DFT results

According to r²SCAN, MnCo2Al8 (space group Cmmm) (without spin polarization) has a theoretical energy band gap of 0.00 eV.
At the HSE level, In26RuN27 (space group F-43m) shows a theoretical energy band gap of 0.00 eV.
At the DD-RSH-CAM with spin-orbit coupling level, Ba2Sc2O5 (space group Ima2) shows a theoretical energy band gap of 5.44 eV.
At the r²SCAN level, Ti2Ga5 (space group P4/mbm) shows a theoretical energy band gap of 0.00 eV.
At the HSE level, alpha-cadmium(II) chromate shows a theoretical energy band gap of 3.54 eV.
At the r²SCAN level, SmBi3O6 (space group R3) (remark: 4f levels left out) shows a theoretical energy band gap of 2.67 eV.
At the G0W0 with spin-orbit coupling level, spinel sodium wolframate shows a theoretical energy band gap of 7.90 eV.
At the HSE level, Ti3SnO8 (space group P2) shows a theoretical energy band gap of 4.06 eV.
According to HSE, Y2SiTe (space group Cmcm) has a theoretical energy band gap of 0.00 eV.
According to r²SCANh, Mg7Zn16BeS24 (space group Pm) has a theoretical energy band gap of 3.92 eV.
At the HSE level, InSbSe3 (space group R3m) shows a theoretical energy band gap of 0.70 eV. When InSbSe3 (α, orthorhombic) is measured, the band gap is 1.1 eV.
At the HSE level, RbLuZnSe3 (space group Cmcm) shows a theoretical energy band gap of 3.09 eV.
At the r²SCAN level, Eu3InN (space group Pm-3m) shows a theoretical energy band gap of 0.00 eV.
At the HSE level, Sr7AgTi6Ir2O24 (space group P1) shows a theoretical energy band gap of 0.81 eV.
According to HSE, La2Si3O9 (space group P63/m) has a theoretical energy band gap of 6.26 eV.
According to r²SCAN+rVV10, Ge3Se4 (space group C2/m) has a theoretical energy band gap of 0.00 eV.
According to vdW-DF3-opt2, TaTeS (space group P21/m) has a theoretical energy band gap of 0.00 eV.
According to r²SCAN, Ac2ZnIn (space group Fm-3m) has a theoretical energy band gap of 0.00 eV.
At the HSE level, Bi4TeS5 (space group P21/m) shows a theoretical energy band gap of 1.55 eV.
At the HSE level, Ba16Al31SbO64 (space group P1) shows a theoretical energy band gap of 4.20 eV.
According to GGA-PBEsol, CaAg2Al3 (space group P6/mmm) has a theoretical energy band gap of 0.00 eV.
At the HSE level, AgCuCdSiTe4 (space group I-4) shows a theoretical energy band gap of 1.48 eV.
At the r²SCAN level, Al32B (space group Pm-3m) (without spin polarization) shows a theoretical energy band gap of 0.00 eV.
At the PBE0 level, Ca3La2Ag3VF18 (space group Pm) shows a theoretical energy band gap of 4.52 eV.
According to DD-r²SCANH with spin-orbit coupling, CuZn3InS5 (space group P1) has a theoretical energy band gap of 2.47 eV.
At the HSE level, In2GeTe (space group I-42d) shows a theoretical energy band gap of 0.40 eV.
According to HSE, Ba2Hf3Nb4O18 (space group P21/c) has a theoretical energy band gap of 4.94 eV.
According to G0W0 with spin-orbit coupling, Sr15CaNb8O24N8 (space group Cm) has a theoretical energy band gap of 1.77 eV.
At the r²SCAN level, Zn15PdO12S4 (space group P1) shows a theoretical energy band gap of 0.65 eV.
According to r²SCAN, Y2Ni3Si5 (space group Ibam) has a theoretical energy band gap of 0.00 eV.
At the HSE level, KCdGeAs2 (space group P-1) shows a theoretical energy band gap of 1.33 eV.
According to r²SCANh, Be16OTe8S7 (space group I-4) has a theoretical energy band gap of 2.92 eV.